A C atom (in C5H5Mg; bonded to H, 2 C and Mg; one of 5 alike) of the adsorbed product of the step Si-H* + MgCp2 → Si-Mg(C5H5)* + CpH on H/Si(100)-(2×1) (1 ML, one H per dimer atom) (at a coverage of 0.85/nm²) was studied in HSE06 ΔSCF on r2SCAN+rVV10 geometries (remark: its lab check passed, but had no case like this; the product may have lower forms), where its core-level C 1s binding energy (from the vacuum level of the adsorbate-free surface, calibrated to one measured line) equals 289.57 eV.